DFT results

## Y$_2$Ni$_2$Te (space group #187), (0001) in-plane biaxial strain of +1%
r2SCAN results
calculated energy band gap: 0.00 eV

## CaZn3S4 (space group Amm2)
r²SCAN-L results
remark: doubtful
hole eff. mass (directional harmonic avg.): 0.627 m_e

## Ru3CuAl4 (space group Pmmm)
r2SCAN results
density of states within about 0.2 eV of the Fermi energy: 0.228 states/eV per atom

## In4AlGaN6 (space group Pm), +1% uniaxial strain along [100]
HSE06 results
cell parameter a: 5.951 Å
unit-cell parameter b: 3.368 Å
c lattice constant: 8.301 Å
crystal density: 6.388 g/cm^3
average nearest-neighbor distance: 2.016 Å
minimum distance from N to its nearest neighbors: 1.904 Å